Simulation summary

We ran r²SCAN + SOC on MnNi9Ge2 (space group P4/mmm) and found that its Mn orbital magnetic moment (spin quantization axis along c) is 0.013 Bohr magnetons and its Mn orbital magnetic moment (spin quantization axis along a) is 0.015 Bohr magnetons.